Ia-3 In<sub>2</sub>O<sub>3</sub> with 9.5×10²⁰ Bi atoms/cm³ occupying 3.12% of the In positions, periodic array of neutral dopants, site beside 6 O, at the undoped r2SCAN lattice, a competing form, moved to the site beside 6 O, site symmetry 2; r2SCAN (remark: not checked against measurements); energy relative to the preferred form with site symmetry -3: 0.02 eV; mean nearest-neighbor distance of Bi: 2.314 Å; shortest nearest-neighbor distance of Bi: 2.252 Å; longest nearest-neighbor distance of Bi: 2.365 Å; displacement of Bi from the lattice site: 0.03 Å
CH<sub>3</sub>OH* → CH<sub>3</sub>O* + H* on Mo(110) precovered with 8.0 O/nm², cell cross-section 1.12 nm^2; harmonic transition-state theory on optB88-vdW//rev-vdW-DF2 (remark: the same calculation in rev-vdW-DF2 missed its lab check on clean surfaces' barriers); log10 of the forward rate constant in s⁻¹ (200 °C): 7.6; log10 of the forward rate constant in s⁻¹ (300 °C): 8.6; log10 of the forward rate constant in s⁻¹ (400 °C): 9.3; log10 of the backward rate constant in s⁻¹ (300 °C, per site at unit coverages): -2.5